Simulation summary

Sn2As2Te5 (space group P-3m1) by r2SCAN+rVV10 => formation energy -0.10 eV/atom
HfTe5 (space group Cmcm) by vdW-DF3-opt2 => density 6.84 g/cm³, energy above competing phases -1 meV/atom, states at Fermi level 0.08 per eV per atom [experimental value: density = 6.806 g/cm³ (298 K, pycnometry)]
Al31VO48 (space group R3) by r2SCAN meta-GGA => bulk modulus 255 GPa
SiPN3 (space group P21) by HSE06 hybrid DFT => theoretical least direct gap 5.95 eV
Ba16NiGe16Si15 (space group R3) by r2SCAN meta-GGA => shear modulus 30 GPa, Young's modulus 76 GPa
ordered Mg0.8Hg0.2S (space group R3m) by r2SCAN meta-GGA (remark: or more) => hole mass in the heaviest direction 50 mₑ
LaHfSbO6 (space group P312) by r2SCAN (on a learned potential's structures, which DFT didn't relax again where its forces were small, with any size correction from that potential's own relaxations) (remark: here with no correction for the supercell's size) => migration barrier for interstitial Cu along the easiest path 0.272 eV
Mg11Cd4BeTe16 (space group I-42m) by HSEsol => theoretical band gap with spin-orbit coupling 2.39 eV, density 4.41 g/cm³, energy above competing phases 12 meV/atom
Ag4TeSe5 (space group I4/m) by r2SCAN meta-GGA => energy of the cheapest swap of two unlike atoms 0.35 eV
ZnHfN2 (space group Pna21), (320) facet by r2SCAN meta-GGA (remark: may be polar) => surface energy 1.96 J/m2
Ni15O16 (space group R-3m), (10-14) facet by r2SCAN meta-GGA => surface energy 1.02 J/m2
Sr2CuIn3 (space group P3m1) by r2SCAN+rVV10 => shear modulus 25 GPa, Young's modulus 62 GPa
Zr8N5 (space group P-4m2), dilute Hg solute by DFT (PBEsol) => heat of solution of Hg on Zr's site 2.38 eV, heat of solution of Hg on Zr's site at saturation 3.16 eV, change of volume by one atom of Hg on Zr's site 1.8 Å³
Sc2Hf3Ge4 (space group P21/c) by r2SCAN+rVV10 => volume 19.0 Å³/atom
Ga3SiCN3 (space group Pmn21), (160) facet by r2SCAN+rVV10 => surface energy 2.40 J/m2
NbAu2 (space group P6/mmm) by r2SCAN meta-GGA => formation energy -0.17 eV/atom
Bi16Ti15SnO56 (space group P-1) by r2SCAN meta-GGA => magnetic moment 0.00 μB/atom
Sr2BeO3 (space group Cmce) by r2SCAN+rVV10 => formation energy -3.03 eV/atom
Ba16Zr12Ti3GeO48 (space group Fm-3m) by r2SCANh => magnetic moment 0.00 μB/atom
LaCuGe2 (space group Cmcm) by r2SCAN+rVV10 => shear modulus 50 GPa, Young's modulus 126 GPa
Y16Si12S (space group P1), no spin by r2SCAN meta-GGA => formation energy -0.83 eV/atom
Ta2RhAl3 (space group P63/mmc), (10-10) facet by r2SCAN meta-GGA => adsorption energy of H by r2SCAN -0.95 eV, adsorption energy of OH by r2SCAN -1.831 eV, adsorption energy of H less that of OH by r2SCAN 0.88 eV
YAu (space group Cmcm), (111) facet by r2SCAN+rVV10 => work function 3.48 eV
PrPd3Au2 (space group P6/mmm) by r2SCAN meta-GGA (remark: 4f moments left out) => magnetic moment 0.00 μB/atom
Y2Te3 (space group Fddd), (001) facet by r2SCAN meta-GGA => surface energy 0.40 J/m2
Sc2NbCrC3 (space group C2/m) by r2SCAN meta-GGA => volume 13.1 Å³/atom
Bi3ScO6 (space group R-3), Zn_i center by r2SCAN, against HSE06's band edges => defect's donor level, below the conduction-band bottom 1.07 eV, defect's deepest level, from the nearer band edge 1.07 eV
Zn4MnIn2Te8 (space group I-4m2) by HSE06 hybrid DFT => theoretical band gap 1.47 eV
TaNb2B4 (space group Immm) by RPBE (remark: −0.47 eV on another face) => adsorption energy of H by RPBE -0.76 eV
SrTeS3 (space group Pna21) by HSE06 with spin-orbit coupling => excess of the least direct gap over the band gap by HSE06 with spin-orbit coupling 0.00 eV, narrowing of HSE06's band gap by spin-orbit coupling 0.09 eV
Sc2TiO5 (space group Cmc21) by r2SCAN meta-GGA => depth of the self-trapped hole's level 2.00 eV, hole self-trapping energy 0.55 eV
La7YAl8O24 (space group Pm-3m) by HSE06 hybrid DFT => formation energy -3.42 eV/atom